formula	space group	observed	method	remark	compression modulus [GPa]
trigonal Se	P3221	bulk modulus = 9.1 GPa (hexagonal, 298 K)	rev-vdW-DF2	doubtful: it relaxed to a cell whose proportions differ from the given one's by over 8%	27